PET-OMat-S (machine-learned potential) gives Au2Al (Pnma, No. 62) a ΔH_f of -0.34 eV atom⁻¹. In the lab, Au2Al (phase not stated) shows a formation enthalpy of -25 kcal/mol, or -0.361 eV/atom (298 K).
r²SCAN predicts that N substituting for O (site 2 of 3) in HfTi3O8 (Immm) (1 in 32) has a total spin moment m_s of the cell of 1 Bohr magnetons and a largest on-site spin moment of 0.697 Bohr magnetons.
LDA predicts that the (010) surface plane of Sc2CoSi2 (C2/m, No. 12) (3.9 Å thick layer) (remark: doubtful: it includes the strain energy of another functional's geometry) has a surface energy of 2.27 J m-2.
r²SCAN predicts that I at the Te position in Be2CuGaTe4 (I-42m, No. 121) (1 out of 16) has a unit-cell edge length a of 5.854 Å, a lattice parameter c of 11.82 Å, a ⟨d_NN⟩ (dopant site, 4-fold coordination) of 2.717 Å and a relative change in volume per atom of 1.451 %.
optPBE-vdW predicts that the (100) surface of LaNi9In2 (P4/mbm) (12.3 Å film) has a magnetic moment of 0.17 Bohr magnetons per atom.
r²SCAN predicts that Hg at the Al position in AgAlTe2 (I-42d, No. 122) (1 out of 8) has a substitution energy of 1.67 eV.
HSE06 predicts that Ni6AuIn4Bi (P-6m2, No. 187) has a density of states within about 0.4 eV of the Fermi energy of 0.353 states/eV per atom.
PBEsol gives the (11-20) surface plane of PtSbSe (P3m1, No. 156) (15.5 Å thick layer) a work function Φ of 4.95 eV.